## AgInS5Zn3 (P1)
PBEsol results
lowest Γ-point phonon frequency excluding acoustic modes (imaginary reported as negative): 46.14 cm-1

## Au6Pd (P4/mmm)
PBEsol results
volume per atom: 17.9 Å³/atom

## NiPdReSe6 (P312)
r2SCAN results
N(E) within ~0.2 eV of EF: 0.782 states/eV per atom

## Al4GaN2P3 (I-4m2), -3.6% isotropic strain within the (001) plane
r2SCAN results
remark: without LO-TO splitting
highest optical phonon frequency at Γ: 653 cm-1